DFT results

formula	space group	system	method	remark	result
Ba3BPO3	P63/mmc	+2% biaxial strain in the (0001) plane	PBEsol	-	energy difference ΔE with respect to the unstrained lattice 6.515 meV per atom; direction-averaged in-plane stress σip (positive for tension) 2.488 GPa
orthorhombic W₃Ge₂Si₄	Fmm2	(010) plane strained biaxially by +0.8%	r2SCAN	-	energy difference ΔE with respect to the unstrained lattice 2.980 meV per atom; direction-averaged in-plane stress σip (positive for tension) 4.295 GPa
Na2TaNbO6	P4/m	+2% biaxial strain in the (001) plane	PBE	-	energy difference ΔE with respect to the unstrained lattice 7.499 meV per atom; direction-averaged in-plane stress σip (positive for tension) 5.104 GPa
CoNiAl	P3m1	-2.25% biaxial strain in the (10-10) plane, other dimensions held	EAM (force field)	-	energy difference ΔE with respect to the unstrained lattice 16.38 meV per atom; direction-averaged in-plane stress σip (positive for tension) -10.35 GPa
trigonal ordered Ge₁.₅Si₁.₅N₄	P3	(112̄0) plane strained biaxially by +3%	PET-OMAD-S (machine-learned potential)	-	energy difference ΔE with respect to the unstrained lattice 23.85 meV per atom; direction-averaged in-plane stress σip (positive for tension) 10.88 GPa
tetragonal Pb₂HfNbO₆	P4/mmm	+2.4% (110) biaxial strain, out-of-plane dimension fixed	MACE-MPA-0 (machine-learned potential)	-	energy difference ΔE with respect to the unstrained lattice 18.14 meV per atom; direction-averaged in-plane stress σip (positive for tension) 8.145 GPa
Ta2VC3	I4/mmm	+1.5% biaxial strain in the (001) plane	PET-OMat-S (machine-learned potential)	-	energy difference ΔE with respect to the unstrained lattice 9.853 meV per atom; direction-averaged in-plane stress σip (positive for tension) 9.496 GPa
orthorhombic BeZn₂	Amm2	(100) plane strained biaxially by -1%	MACE-MPA-0 (machine-learned potential)	-	energy difference ΔE with respect to the unstrained lattice 1.027 meV per atom; direction-averaged in-plane stress σip (positive for tension) -1.352 GPa
hexagonal ordered Mg₀.₅Zn₀.₅	P6₃/mmc	+2.4% strain along the [0001] axis, no transverse cell relaxation	PBE	doubtful	energy difference ΔE with respect to the unstrained lattice 1.525 meV per atom
β-quartz SiO₂	-	uniaxial strain ε = +4.5% along [11̄00]	Tersoff (force field)	-	energy difference ΔE with respect to the unstrained lattice 7.987 meV per atom; axial stress under uniaxial loading (tensile positive) 4.166 GPa
cubic Ca₃Pb	Pm3̄m	uniaxial strain ε = -0.8% along [001]	PET-OMAD-S (machine-learned potential)	-	energy difference ΔE with respect to the unstrained lattice 0.286 meV per atom; axial stress under uniaxial loading (tensile positive) -0.366 GPa
orthorhombic Pb₃HfNb₂O₉	Cmmm	+2.4% (001) biaxial strain, out-of-plane dimension fixed	PBE	doubtful	energy difference ΔE with respect to the unstrained lattice 18.95 meV per atom
AlN	Fm-3m	+1.2% shear strain between [001] and [110]	MACE-MPA-0 (machine-learned potential)	-	energy difference ΔE with respect to the unstrained lattice 1.089 meV per atom; shearing stress (τ) 3.518 GPa
TiGeSi	C2/c	+1.6% biaxial strain in the (001) plane, other dimensions held	PET-MAD-S 1.6 (machine-learned potential)	-	energy difference ΔE with respect to the unstrained lattice 5.494 meV per atom; direction-averaged in-plane stress σip (positive for tension) 3.534 GPa
orthorhombic FeCoNi₂	Pmmm	(001) plane strained biaxially by -2%	EAM (force field)	-	energy difference ΔE with respect to the unstrained lattice 9.233 meV per atom; direction-averaged in-plane stress σip (positive for tension) -6.796 GPa
cubic CsPbF₃	Pm3̄m	uniaxial strain ε = +1% along [111]	MACE-MPA-0 (machine-learned potential)	-	energy difference ΔE with respect to the unstrained lattice 0.220 meV per atom; axial stress under uniaxial loading (tensile positive) 0.297 GPa